Simulation summary

TASK gives an O vacancy near the interface of Al2O3 on As-terminated In0.5Ga0.5As(001) (2.1 Å into the amorphous Al2O3 from interface 2, the lower As-terminated (001) face of In0.5Ga0.5As against Al2O3, at a site bonded to 3 Al) (remark: one site in one model; shallow levels aren't counted) a stable charge across the gap of In0.5Ga0.5As of 0.00 e.